Compound & System & Functional & Remark & WF shift vs. uncoated substrate (flat-band vacuum-level step) [eV] \\
\hline
bare wurtzite ZnO(10-10) & ordered monolayer of the amine C10H6F17N (R-NH2 → RNH2*, R = 1H,1H,2H,2H-perfluorodecyl), 2.39 molecules per nm², 2 per cell & rev-vdW-DF2 & this kind of calculation missed its lab check; such changes were mostly too negative & -1.17 \\
clean TiO$_{2}$ anatase (101) & ordered monolayer of the sulfonic acid C10H5F17O3S (R-SO3H → RSO3* + H*, R = 1H,1H,2H,2H-perfluorodecyl, H* on a surface anion), molecules packed at 2.07 per nm², 2 to a cell & optB88-vdW on rev-vdW-DF2 geometries & this kind of calculation missed its lab check; such changes were mostly too negative & 0.18 \\